crystal  symmetry  functional  E_form [eV/atom]  expt.
TaAuCu2Te4  P-42m  r²SCAN+D3  -0.26  -
KCo3O6  C2/m  r²SCAN  -1.38  -
Cu2K6O5  C2/m  r²SCAN  -1.16  -
Ag3TlS2  C2/m  PBE  -0.13  Ag3TlS2 (phase not stated): formation enthalpy = -128.4 kJ/mol, or -0.2218 eV/atom (298 K, EMF)
Bi25O24Cl27  P1  r²SCAN+rVV10  -1.47  -
CrAlLi2S4  P2/c  PBE  -1.13  -
Mg3TeS2  Cc  r²SCAN+rVV10  -1.41  -
AlAu2Ca  R-3m  r²SCAN  -0.68  -
Mn2LuSi2  I4/mmm  r²SCAN  -0.61  -
IrY4  P4/nbm  PBE  -0.28  -
Ni7Co2Y3  R-3m  r²SCAN  -0.28  -
FeNiCl4  Imma  r²SCAN+rVV10  -1.14  -